Formula & Space group & Case & Theory & Remark & Result \\
\hline
Pt2NiCuAl6(11-20) surface & P3m1, trigonal & 6.2 Å thick & r²SCAN & - & surface formation energy 1.55 J/m2 \\
In2CAt2 & P-3m1 & - & HSE06+D3(BJ) & - & theoretical bandgap 0.00 eV \\
Mg3Y3AgZn2 & P-62m & (10-10) surface, 12.9 Å film & LDA & doubtful: it includes the strain energy of another functional's geometry & surface formation energy 1.55 J/m2 \\
LiH2N & - & neutral H vacancy (V_H) in a sheet, simulation box of 48 atoms & LDA & - & ionization potential 4.46 eV \\
WPt6Au & P4/mmm & - & PBEsol & - & DOS within ~0.4 eV of E_F 0.733 states/eV per atom \\
Cd4ZnSe2Te3 & Imm2, orthorhombic & - & r²SCAN & - & directionally averaged hole effective mass (harmonic mean) 0.243 m0 \\
ScIrNiIn & F-43m, cubic & neutral Sc antisite on the Ir site (Sc_Ir), simulation box of 32 atoms & optB88-vdW & - & DOS within ~0.4 eV of E_F 0.639 states/eV per atom \\
FePt2Ni2 & R3m & (11-20) surface, 5.3 Å film & PBEsol & - & DOS within ~0.2 eV of E_F 1.422 states/eV per atom; spin polarization ratio near the Fermi energy -69.71 %; maximum site-projected spin moment 3.028 μB \\
SrPd2P4 & - & (100)-cut slab, thickness ≈ 10 Å, indices referred to the ordered cell, Sb substituted for the outermost P & HSE06 & - & theoretical bandgap 0.00 eV \\
HfNb5C4(100) surface & C2/m, monoclinic & 13.2 Å thick & PBEsol & - & DOS within ~0.2 eV of E_F 0.581 states/eV per atom \\
Y2Ag2MgGa2 & C2/m, monoclinic & - & PET-MAD-S 1.6 (machine-learned potential) & - & transverse acoustic velocity v_T in polycrystalline form 2.266 km/s; Debye temperature from elastic wave velocities 272.1 K \\
BaCuCrTe3(010) surface & P21/m, monoclinic & 10.5 Å thick & r2SCAN+rVV10 & - & maximum site-projected spin moment 3.414 μB \\